Simulation summary

| Crystal | Case | Functional | Remark | Transition level above valence band of In0.5Ga0.5As (+1/0) [eV] | Transition level below conduction band of In0.5Ga0.5As (+1/0) [eV] | Transition level above valence band of amorphous Al2O3 (+1/0) [eV] | Transition level below conduction band of amorphous Al2O3 (+1/0) [eV] | Transition level above valence band of In0.5Ga0.5As (+1/-1) [eV] | Transition level below conduction band of In0.5Ga0.5As (+1/-1) [eV] |
|---|---|---|---|---|---|---|---|---|---|
| interstitial H near the interface of Al2O3 on cation-terminated In0.5Ga0.5As(001) | 0.1 Å into the amorphous Al2O3 from interface 1, the upper cation-terminated (001) face of In0.5Ga0.5As against Al2O3, bonded to 1 O at charge +1, bonded to 1 O at charge -1 | HSE06 | one site in one model; one charge is only metastable; the H stays a proton, with its electrons on the stack's own atoms; its depth differs with its charge; this method missed its lab check | 1.32 | -0.80 | 3.67 | 1.77 | 1.07 | -0.55 |